Q: What does DD-PBE0 on HSE06 geometries give for a defect pair of a niobium-for-hafnium substitution and a zirconium-for-hafnium substitution in monoclinic HfO2 (charge -1, spin 1, about C1 symmetry, nucleus: Nb with 7 O at 2.11 to 2.28 Å, part of the defect and with the most spin) (remark: not checked against measurements)?
A: The quadrupole coupling eQVzz/h of ⁹³Nb is 45.0 MHz.